Computed values

amorphous WO3 with 4.1 OH per nm² (a model of tungsten's native oxide), bis(dimethylamino)dimethylsilane adsorbed, 1.46 nm² cell, gas at 10 Pa
functional: transition-state theory on rev-vdW-DF2//r2SCAN+rVV10
remark: not checked against measurements; one patch of a glass that a learned potential made
log10 of the equilibrium fractional coverage of the molecular (non-dissociated) precursor state at 250 °C, ignoring its reactions: -8.2

gaseous TiMeCl3
functional: PBE0-D3(BJ)
central-atom-to-ligand Ti-C distance: 2.021 Å
central-atom-to-ligand Ti-Cl distance: 2.178 Å
q_IAO of the central Ti: 1.25 e
atoms-in-molecules (AIM) charge of the central Ti atom: 2.01 e